First-principles data

DFT-HSE06 gives the carbon-carbon pair ($\mathrm{C_{O}}$–$\mathrm{C_{O}}$) in beta-Ga$_{2}$O$_{3}$ (space group No. 12) (charge -1, spin 1/2, on the O site with 3 Ga at a mean 1.87 Å and the O site with 3 Ga at a mean 1.87 Å, about C2h symmetry, nucleus: O with 3 Ga at 1.83 to 1.95 Å, 3.13 Å from the atom with the most spin, mean of 4 alike) an atomic p spin population ρ$_{p}$ (PAW sphere) of 0.015 electrons.

DFT-HSE06 gives La on Al's site in alpha-Al2O3 (space group R-3c) (charge +2, spin 1, about C1 symmetry, nucleus: O with 3 Al at 1.87 to 1.95 Å, 1 O at 2.10 Å and 1 La at 2.23 Å, 2.1 Å from the atom with the most spin) an atomic p spin population ρ$_{p}$ (PAW sphere) of 0.320 electrons.

DFT-HSE06 predicts that interstitial carbon in alpha-quartz SiO$_{2}$ (charge +1, spin 1/2, about C1 symmetry, nucleus: O with 2 Si at 1.58 to 1.63 Å, 3.67 Å from the atom with the most spin) (remark: a lower, rearranged state exists) has an atomic p spin population ρ$_{p}$ (PAW sphere) of 0.014 electrons.

DFT-HSE06 gives Co on Hf's site in monoclinic HfO2 (space group P21/c) (charge -2, spin 3/2, about C1 symmetry, nucleus: O with 3 Hf at 2.09 to 2.20 Å and 1 Co at 2.27 Å, 2.27 Å from the atom with the most spin) an atomic p spin population ρ$_{p}$ (PAW sphere) of 0.023 electrons.